First-principles data

Q: What does LAK + Landauer transport give for Al substitutionals on Si sites at the (011) TB in C54 TiSi₂ (0.88 solute atoms per nm², axes named a < b < c) (remark: the same calculation in r2SCAN missed its lab check on pure metals' clean boundaries; the solute hardly binds there; the solute's site lies off the boundary plane; may not be converged)?
A: The excess specific resistance relative to the clean boundary is 0.011 fΩ m², the AR is 0.825 fΩ m², the average reflection probability R is 33.7 % and the G/A (Landauer) is 0.4081 ×10¹⁵ S/m².

Q: What does DD-PBE0 on HSE06 geometries give for an oxygen vacancy defect adjacent to a carbon substitutional on oxygen in ferroelectric orthorhombic hafnia (charge -1, spin 1/2, on the O site with 3 Hf at a mean 2.10 Å and the O site with 4 Hf at a mean 2.18 Å, about C1 symmetry, nucleus: O with 3 Hf at 2.06 to 2.16 Å, 2.09 Å from the atom with the most spin) (remark: this charge is never the stable one; the electron may be partly the host's own)?
A: The isotropic ¹⁷O hyperfine constant A_iso is -10.0 MHz, the ¹⁷O anisotropic HFCC A_aniso (A∥ = A_iso + 2A_aniso) is -2.79 MHz, the ¹⁷O quadrupole coupling constant is 1.28 MHz and the atomic spin population (Voronoi partitioning) is 0.043 electrons.

Q: What does rev-vdW-DF2//r2SCAN+rVV10 give for Mo(C₆H₆)₂ on Si(100)-(2×1) where every dimer carries one OH on one atom and one H on the other, the OH always on the same side of the row (0.85 intact molecules per nm²) (remark: not checked against measurements; the gap nearly closes, so it's sensitive to the cell and method)?
A: The E_slab+ads − E_slab − E_ads,free is -0.65 eV.

Task: estimate the HSE06 hybrid DFT result for a selenium substitutional on oxygen in sinoite (disilicon dinitride oxide) (remark: this charge state isn't settled).
Answer: nearest-neighbour distance dNN of Se (neighbour: Si), charge +1 2.27 Å, off-centre displacement of the Se atom at charge +1 0.94 Å, nearest-neighbour distance dNN of Se (neighbour: Si), charge 0 2.20 Å, off-centre displacement of the Se atom at charge 0 0.89 Å, nearest-neighbour distance dNN of Se (neighbour: Si), charge -2 2.40 Å and off-centre displacement of the Se atom at charge -2 1.74 Å

Q: What does r2SCAN ΔSCF on r2SCAN+rVV10 geometries give for a surface Zn atom (bonded to 3 O, and to N of the adsorbate; 1.5 Å below the adsorbate-free surface's top heavy atom) beside intact adsorbed HfCp(NMe2)3 on bare a-InGaZnO₄ surface (surface concentration Γ = 0.86 nm⁻²) (remark: its lab check passed, but had no case like this; one small patch, and a learned potential made the glass)?
A: The zinc 2p3/2 core-electron binding energy shift (ΔCEBE) from the same level in the substrate is -0.01 eV, the Zn 2p3/2 CLS in the initial-state approximation, relative to the substrate peak is 0.11 eV and the relaxation contribution to the Zn 2p3/2 chemical shift with respect to the substrate peak is -0.12 eV.

Task: estimate the B2GP-PLYP-D3(BJ)//ωB97X-D3(BJ) result for gaseous Pt(OH)2 (name: dihydroxoplatinum) (remark: not checked against measurements; a ground state's spin is unsure).
Answer: IE_v 10.07 eV, adiabatic ionization energy 9.49 eV, vertical EA 2.33 eV and electron affinity (adiabatic) 2.57 eV

Task: estimate the r2SCAN-D4//ωB97X-D3(BJ) result for the gas-phase EI fragmentation pathway NiF₂ + e⁻ → NiF + F⁺ + 2e⁻ (remark: not checked against measurements; an electronic state is unsure).
Answer: Eth (thermochemical, 0 K) 22.89 eV

Task: estimate the transition-state theory on optB88-vdW//r2SCAN+rVV10 result for the reaction Hf(NEtMe)4 → C12H31HfN4* + H* (by C-H scission; Hf(NEtMe)4 = tetrakis(ethylmethylamido)hafnium) at a full inhibitor layer of pyridine (bound by pyridine → pyridine*; 2.5 per nm²) on clean Ru(0001) (surface cell area 1.57 nm², p = 10 Pa) (remark: not checked against measurements; assumes that the H is carried off; the inhibitors move aside, over an unknown barrier; with estimated vibrations).
Answer: base-10 logarithm of the per-site net rate in s⁻¹ at 150 °C, assuming no competing reactions -2.3, base-10 logarithm of the per-site net rate in s⁻¹ at 250 °C, assuming no competing reactions -3.2 and base-10 logarithm of the per-site net rate in s⁻¹ at 350 °C, assuming no competing reactions -3.7

Q: What does CCSD(T)//ωB97X-D3(BJ) give for the gas-phase dissociation Ir(C4H6) → Ir + 1,3-C4H6 (ligand: butadiene) (remark: not checked against measurements; some of this molecule's thresholds have a large triples correction; includes a large, rough spin-orbit shift)?
A: The ΔE_diss(0 K) is 2.28 eV.

Q: What does RPBE on rescaled rev-vdW-DF2 geometries give for the CsCl-type RuSi(110) slab with one Sb-for-Ru substitution 0.2 Å below its Ru/Si-terminated surface (optimized geometry has Sb off its nominal site) (remark: the same calculation in rev-vdW-DF2 missed its lab check on pure metals; metastable, as the impurity lies lower away from the site)?
A: The substitutional impurity formation energy (μ_Sb set by gaseous SbH₃ minus 3/2 H₂, μ_Ru by bulk solid Ru) is 0.32 eV and the ΔE_seg (this site minus the equivalent site at 4.2 Å depth) is -4.13 eV.

Q: What does ωB97M-V//ωB97X-D3(BJ) give for the gas-phase dissociative ionization e⁻ + GaMe2(CH2SiMe3) → GaMe2⁺ + CH2SiMe3 + 2 e⁻ (remark: not checked against measurements)?
A: The Eth (thermochemical, 0 K) is 9.19 eV.

Q: What does LDA on r2SCAN+rVV10 geometries give for a wurtzite ZnO (0001) slab model (space group P63mc, 4 cation layers, no substrate) (2×2 in-plane cell, positive termination decorated with F⁻ and negative termination with H⁺, 2 of each per 36 Å²) (remark: not checked against measurements; sensitive to the arrangement of H)?
A: The E_vac at the face with positive polarisation charge referenced to E_vac at the face with negative polarisation charge is 2.00 eV.